DFT results

Calculations on a single Co adatom at an A step (with a square microfacet) of Zr(0001) with DFT-PBEsol (remark: functionals disagree on its spin) yield a d_NN(Zr) at the step foot of 2.43 Å and an unsigned Hirshfeld atomic spin moment at the foot of the step of 0.00 μB.